Calculated properties

Y2O3(111) (bixbyite, fluorinated, bridging F at 3.1 nm⁻²), surface Y atom (bonded to 5 O, and to Cl of the adsorbate; 1.5 Å below the adsorbate-free surface's top heavy atom) beside reacted SiMe3Cl (split into C3H9Si (on O) and Cl (on Y)), adsorption density 0.52 nm⁻² by r²SCAN ΔSCF on r²SCAN+rVV10 geometries (remark: its lab check passed, but had no case like this; its calibration, in a metal, may not carry over; other products may be lower; less sure for a transition metal in a compound) → E_B(Y 3d5/2) (adsorbate-free surface E_vac = 0, calibrated to one experimental line) 161.11 eV